Calculated properties

Q: What does HSE06 give for CaZn3S2Se2 (Amm2)?
A: The electron effective mass is 0.19 m_e.

Q: What does LDA give for CaNiAlSi2 (I-4m2) (remark: doubtful: it includes the strain energy of another functional's geometry)?
A: The formation energy is -0.6 eV/atom.

Q: What does r2SCAN give for CsAg2RhF6 (R-3) (remark: without LO-TO splitting)?
A: The highest zone-center phonon is 515 cm-1.

Q: What does optB86b-vdW give for Sr2CuO4 (I4/mmm)?
A: The density of states within about 0.2 eV of the Fermi level is 0.654 states/eV per atom.

Task: estimate the PBEsol result for anhydrous copper nitroprusside (FeCuC5N6O) (+2.4% (001) biaxial strain).
Answer: lowest optical phonon at the zone centre (negative if imaginary) 20.21 cm⁻¹

Q: What does MS2 give for TaPd2 (Immm) (+1.2% (001) biaxial strain)?
A: The mean Fermi velocity is 5.037 10⁵ m/s.

Q: What does HSE06 give for Sc3CoIn2 (P4/mmm) (-2.4% (110) biaxial strain) (remark: doubtful)?
A: The density of states within about 0.2 eV of the Fermi level is 0.266 states/eV per atom and the energy relative to the unstrained cell is 12.56 meV/atom.

Q: What does HISS give for tetragonal YSi2 (+1% (001) biaxial strain)?
A: The density of states within about 0.2 eV of the Fermi level is 0.317 states/eV per atom.

Task: estimate the r2SCAN result for Sc3GaN4 (Pmmm).
Answer: shear modulus (Hill average) 145.3 GPa, Young's modulus (Hill average) 355.6 GPa, Poisson's ratio (Hill average) 0.224, longitudinal speed of sound in a polycrystal 9.116 km/s and transverse speed of sound in a polycrystal 5.439 km/s

Task: estimate the PBEsol result for In3AlAs2Sb2 (P3m1).
Answer: lowest optical phonon at the zone centre (negative if imaginary) 25.93 cm⁻¹

Q: What does r2SCAN give for In6GaAlP8 (R3m)?
A: The electron effective mass is 0.13 m_e.

Q: What does PBEsol+DMFT give for FeIr2Rh (I-4m2) (at a pressure of 4 GPa)?
A: The largest lasting moment of a d shell in the paramagnet is 1.804 μB, the largest instantaneous moment of a d shell is 2.417 μB and the mass enhancement of the quasiparticles is 2.550.

Task: estimate the r2SCAN result for HfTiInAl (P4mm).
Answer: density of states within about 0.2 eV of the Fermi level 0.747 states/eV per atom, mean Fermi velocity 3.528 10⁵ m/s, Drude plasma energy (mean over directions) 4.346 eV, Drude plasma energy (in the basal plane) 5.025 eV, Drude plasma energy (along c) 2.484 eV and resistivity times mean free path, ρλ (mean over directions) 11.66 10⁻¹⁶ Ω m²

Q: What does HISS+SOC give for CSi3 (P3m1)?
A: The computed band gap is 0.0 eV.

Q: What does HSE06 give for SrBaBr2 (R-3m) (lattice parameters set to SrCaBr2 values)?
A: The density of states within about 0.2 eV of the Fermi level is 0.598 states/eV per atom and the mean Fermi velocity is 3.616 10⁵ m/s.

Q: What does PBEsol give for Rb3CdH5 (I4/mcm) (+0.8% biaxial strain in the (001) plane)?
A: The lowest optical phonon at the zone centre (negative if imaginary) is 33.83 cm⁻¹, the mean electronic relative permittivity is 3.219, the long-wavelength refractive index (mean over directions) is 1.794 and the birefringence (extraordinary less ordinary index) is 0.027.